DFT results

* CaMg2Al2Se6 (P1): DFT (PBEsol) (remark: doubtful: the cell and its end members may not have kept one structure) Mg3Al2Se6–Ca3Al2Se6 mixing energy (R3 endmembers as reference) 19.49 meV/atom